- CdBaOS (space group P6$_3$mc): r2SCAN heat of formation -1.9 eV per atom
- BaHfF6 (space group R-3m): r2SCAN heat of formation -4.2 eV per atom
- La$_3$As$_2$Bi (space group P$\bar{3}$m1): PBEsol heat of formation -1.4 eV per atom
- Zr$_2$ZnN (space group R$\bar{3}$m): HSE06 (remark: doubtful: it includes the strain energy of another functional's geometry) heat of formation -1.1 eV per atom
- Nb2CrFe (space group Fm-3m): HSE06 heat of formation 0.4 eV per atom
- Ru$_2$YP$_2$ (space group I4/mmm): PBEsol heat of formation -1.1 eV per atom
- LuFrSe$_2$ (space group R$\bar{3}$m): HSE06 heat of formation -1.8 eV per atom
- Ag2CuAsO4 (space group I-4): r2SCAN heat of formation -0.7 eV per atom
- Sn$_4$Cd$_3$ZnBa$_4$ (space group Imm2): PBEsol heat of formation -0.6 eV per atom
- NbInTlNaTe$_4$ (space group I222): r2SCAN heat of formation -0.5 eV per atom
- AlIn$_3$Zn$_2$O$_8$ (space group R$\bar{3}$m): WC (remark: doubtful: it includes the strain energy of another functional's geometry) heat of formation -1.8 eV per atom
- LaLuH4 (space group P4/mmm), 1 + 1 superlattice: PET-OMat-S (machine-learned potential) heat of formation -0.7 eV per atom
- Sc$_2$NiO (space group R3m): LDA (remark: doubtful: it includes the strain energy of another functional's geometry) heat of formation -1.7 eV per atom
- V$_2$CSn MAX phase: PET-OMat-S (machine-learned potential) heat of formation -0.4 eV per atom
- LaPt4Ag (space group P-6m2): PET-MAD-S 1.6 (machine-learned potential) heat of formation -0.7 eV per atom
- Ni$_2$Rh$_2$AsP (space group P4mm): AM05 (remark: doubtful: it includes the strain energy of another functional's geometry) heat of formation -0.6 eV per atom
- SnGeS3 (space group R-3): rVV10 heat of formation -0.3 eV per atom
- Al$_3$Pt (space group P2$_1$/m): PET-MAD-S 1.6 (machine-learned potential) heat of formation -0.5 eV per atom
- YNbO$_4$ (yttrium orthoniobate) (space group P2/c): MACE-MPA-0+D3(BJ) (machine-learned potential) heat of formation -3.3 eV per atom
- YCaPS (space group R3m): PBEsol heat of formation -1.9 eV per atom
- ZnCa$_2$Te$_3$ (space group P$\bar{3}$m1): HSE06 (remark: doubtful: it includes the strain energy of another functional's geometry) heat of formation -1.3 eV per atom
- CaMgSi (calcium magnesium silicide) (space group P4/nmm): PBEsol heat of formation -0.4 eV per atom
- Ga$_3$Pd$_2$ (space group P$\bar{3}$m1): LAK heat of formation -0.5 eV per atom
- LiAlO2 (space group R-3m): PBEsol heat of formation -2.6 eV per atom; vs expt.: LiAlO2 (phase not stated): formation enthalpy -284.5 kcal/mol